Computed values

HISS+SOC run on LaYSc2O6 (space group Pmn21) (remark: doubtful) finished: hole effective mass (harmonic mean over directions) = 1.056 m_e
r²SCAN run on ordered YCd0.5Mg0.5AsO (space group P-4m2) finished: hole effective mass (harmonic mean over directions) = 0.426 m_e
PBEsol run on K4Cu2SbBi (space group Amm2) finished: hole effective mass (harmonic mean over directions) = 0.604 m_e, GH = 8.69 GPa, Young's modulus E in the Hill approximation = 22.59 GPa, ν (Hill average) = 0.300, isotropic aggregate VP = 2.771 km/s, shear sound speed (polycrystalline) = 1.481 km/s
r²SCAN+D3(BJ) run on Sb2SSe2 (space group R3m), 2D sheet, 1-layer slab finished: hole effective mass (harmonic mean over directions) = 0.677 m_e
GLLB-SC run on SrZnBiH (space group P3m1) finished: hole effective mass (harmonic mean over directions) = 0.064 m_e
PBEsol run on In2Ga3P3S3 (space group Pmm2) finished: hole effective mass (harmonic mean over directions) = 0.781 m_e, GH = 24.52 GPa, Young's modulus E in the Hill approximation = 62.69 GPa, ν (Hill average) = 0.279, isotropic aggregate VP = 4.380 km/s, shear sound speed (polycrystalline) = 2.426 km/s
r²SCAN run on CdHg2C3N6 (space group C2/m) (remark: doubtful) finished: hole effective mass (harmonic mean over directions) = 0.750 m_e
PBEsol run on MgGa2S2Se2 (space group P1) finished: hole effective mass (harmonic mean over directions) = 0.777 m_e